DFT results

r2SCAN+rVV10 predicts that a 6-atom Ag cluster on bare monoclinic HfO2(-111) (lowest flat-lying form) (remark: the flat form isn't level) has a shortest Ag-Ag distance within the cluster of 2.56 Å, a shortest distance to a surface O atom of 2.18 Å, a net Bader charge on the cluster of 0.11 e, a net Hirshfeld spin moment on the cluster of 0.0 μB and an adhesion energy against the free cluster frozen in this shape (positive if bound) of 3.49 eV.
GGA-PBEsol gives Ag3 cluster on Ti(0001) (lowest flat-lying form) (remark: the program warned about an electronic state; the slab's magnetism may be an artefact) a shortest Ag-Ag distance within the cluster of 2.84 Å, a shortest distance to a surface Ti atom of 2.65 Å, a net Hirshfeld spin moment on the cluster of 0.0 μB and an adhesion energy against the free cluster frozen in this shape (positive if bound) of 7.44 eV.